Computed values

BaO6W2 (C2/m, no. 12) by r2SCAN+U, by a search for non-collinear orders → total magnetic moment allowing for noncollinear order 2.00 μB per formula unit
beta-Br2Sr by r2SCAN → theoretical density 4.05 g/cm3, signed distance to the hull of all other phases (positive above) 11 meV atom⁻¹, cohesive energy per atom 3.89 eV atom⁻¹; vs experiment: Br2Sr (P4/n): density 4.22 g/cm³ (288 to 298 K), cohesive energy 3.83 eV per atom (heats of formation)
ordered Cd0.4Zn0.6O (P2_1, no. 4) by r2SCAN → total magnetic moment per atom 0.00 μB per atom
Al5Ir4K3Mg3O24 (P312, no. 149) by r2SCAN+rVV10 → theoretical density 4.35 g/cm3, cohesive energy per atom 5.19 eV atom⁻¹
Sr2RhSe3F (P4/mmm) by r2SCAN → total magnetic moment per atom 0.00 μB per atom
O7V2W (P2_1/c, no. 14) by r2SCAN+U → mean atomic volume 10.6 Å^3/atom
Fe4In2O9 (P-3c1) by r2SCAN → total magnetic moment per atom 0.00 μB per atom
Li6Mn4TeF12 (I-43m) by r2SCAN+U → heat of formation -2.79 eV atom⁻¹
Ge2Mn6Mo3Ti (P3m1, no. 156) by r2SCAN → bulk elastic modulus 148 GPa
rhombohedral Cr2S3 by r2SCAN → theoretical density 3.86 g/cm3, signed distance to the hull of all other phases (positive above) -52 meV atom⁻¹, cohesive energy per atom 4.21 eV atom⁻¹; vs experiment: density 3.77 g/cm³ (rhombohedral); Cr2S3 (phase not stated): cohesive energy 4.05 eV per atom (heats of formation)
ZnNiRuO4 (Imma) by r2SCAN+U → theoretical density 6.35 g/cm3, signed distance to the hull of all other phases (positive above) 20 meV atom⁻¹
Cu8Mg3O16 (P-4, no. 81) by r2SCAN → shear modulus μ 38 GPa, E 102 GPa